First-principles data

Task: estimate the rSCAN result for gold(I) sulfide (Au$_{2}$S) [Pn$\bar{3}$m, No. 224].
Answer: calculated band gap 2.44 eV

Task: estimate the PBE0@PBE result for cubic cesium calcium bromide.
Answer: calculated band gap 6.35 eV